DFT results

Zn2SeO4 [P213], temperature: 300; Boltzmann equation in PET-OMat, on a structure that the potential relaxed and DFT didn't; off-diagonal fraction κOD/κL at 300 K (phonon Boltzmann transport, MLFF): 28.10 %; four-phonon scattering rate normalized to the total rate for heat-carrying phonons at 300 K (BTE with MLP force constants): 11.3 %; phonon mean free path at which the normalized cumulative κL reaches 0.5 (BTE with an MLFF, T = 300 K): 32.7 nm; a-axis lattice thermal conductivity at 300 K (BTE, machine-learned potential): 1.59 W/m·K; lattice contribution to the thermal conductivity along b at 300 K (Boltzmann transport, ML interatomic potential): 1.59 W/m·K; phonon thermal conductivity along the c axis at 300 K from the BTE with an ML potential: 1.59 W/m·K
Sn2Ge [P42/ncm], temperature: 300; Boltzmann equation in PET-MAD, on a structure that the potential relaxed and DFT didn't; off-diagonal fraction κOD/κL at 300 K (phonon Boltzmann transport, MLFF): 0.74 %; four-phonon scattering rate normalized to the total rate for heat-carrying phonons at 300 K (BTE with MLP force constants): 12.3 %; phonon mean free path at which the normalized cumulative κL reaches 0.5 (BTE with an MLFF, T = 300 K): 305.6 nm; a-axis lattice thermal conductivity at 300 K (BTE, machine-learned potential): 12.53 W/m·K; lattice contribution to the thermal conductivity along b at 300 K (Boltzmann transport, ML interatomic potential): 12.53 W/m·K; phonon thermal conductivity along the c axis at 300 K from the BTE with an ML potential: 10.18 W/m·K
HgMgNa3SbO6 [C2], temperature: 300; Boltzmann equation in PET-MAD, on a structure that the potential relaxed and DFT didn't; off-diagonal fraction κOD/κL at 300 K (phonon Boltzmann transport, MLFF): 20.67 %; four-phonon scattering rate normalized to the total rate for heat-carrying phonons at 300 K (BTE with MLP force constants): 8.6 %; phonon mean free path at which the normalized cumulative κL reaches 0.5 (BTE with an MLFF, T = 300 K): 10.3 nm; a-axis lattice thermal conductivity at 300 K (BTE, machine-learned potential): 2.35 W/m·K; lattice contribution to the thermal conductivity along b at 300 K (Boltzmann transport, ML interatomic potential): 1.98 W/m·K; phonon thermal conductivity along the c axis at 300 K from the BTE with an ML potential: 1.63 W/m·K
Cu2ThP2 [P-3m1], temperature: 300, grain: 50; Boltzmann equation in PET-MAD, on a structure that the potential relaxed and DFT didn't; off-diagonal fraction κOD/κL at 300 K (phonon Boltzmann transport, MLFF): 1.52 %; four-phonon scattering rate normalized to the total rate for heat-carrying phonons at 300 K (BTE with MLP force constants): 30.1 %; phonon mean free path at which the normalized cumulative κL reaches 0.5 (BTE with an MLFF, T = 300 K): 29.0 nm; a-axis lattice thermal conductivity at 300 K (BTE, machine-learned potential): 7.73 W/m·K; lattice contribution to the thermal conductivity along b at 300 K (Boltzmann transport, ML interatomic potential): 7.73 W/m·K; phonon thermal conductivity along the c axis at 300 K from the BTE with an ML potential: 3.02 W/m·K